We ran r²SCAN+rVV10 on RbYTe2 [P-3m1] and found that its mass density is 4.79 g/cm³, its E_compound − E_competing phases is 25 meV per atom and its E_coh is 4.18 eV per atom.

We ran DFT-r2SCAN on Tl3Bi2Mn2F13 [P1] and found that its mean atomic volume is 18 A^3/atom.